## gas-phase dissociation B(allyl)Me2⁻ → B(allyl)Me + CH3⁻
ωB97M-V//ωB97X-D3(BJ) results
remark: not checked against measurements; the ion is at best metastable
dissociation energy at 0 K: 2.93 eV

## a free-standing (011) film of 8 cation layers cut from polar orthorhombic (Pca21) HfO2, polar axis c, with 1 × (O²⁻ added on the positive face and O²⁻ taken off on the negative face) per 37 Å² cell
r2SCAN+rVV10 results
remark: not checked against measurements
energy of the crystal that it was cut from relative to the bulk monoclinic (P21/c) phase: 44.8 meV per cation